| formula | space group | method | result |
|---|---|---|---|
| tetragonal YSc2Ga2 | P4/mbm, tetragonal | r2SCAN meta-GGA | interband part of Im ε(ω) at a photon energy of 0.5 eV 72; interband part of Im ε(ω) at a photon energy of 0.75 eV 49; interband part of Im ε(ω) at a photon energy of 1 eV 41; interband part of Im ε(ω) at a photon energy of 1.25 eV 34; interband part of Im ε(ω) at a photon energy of 1.5 eV 22; interband part of Im ε(ω) at a photon energy of 2 eV 14 |
| rhombohedral AgZnIn2 | R-3m, rhombohedral | r2SCAN meta-GGA | interband part of Im ε(ω) at a photon energy of 3 eV 9.0; interband part of Im ε(ω) at a photon energy of 5 eV 1.8 |